DFT results

1. CuBSeS [#9], copper-site terbium: r²SCAN with HSE06 band edges (remark: further charges may be stable) ZPL for capture of a valence-band hole (initial charge state +1) 1.46 eV, Franck–Condon shift for hole capture at charge +1 0.77 eV, average phonon energy for hole capture in charge state +1 22 meV, classical barrier for nonradiative hole capture in charge state +1 0.16 eV, PL band maximum ħω_max for radiative capture of a VBM hole in charge state +1 0.69 eV, luminescence band width at room temperature for capture of a hole by the defect with charge +1 0.48 eV
2. cubic ZnS, complex of a Cl atom occupying a S lattice site and a H interstitial (Cl_{S}–H_{i}): HSE (remark: Cl_S–H_i(+2) is lower with its parts further apart) metastable ε(2+/+) − Ev 2.24 eV, metastable Ec − ε(2+/+) 1.14 eV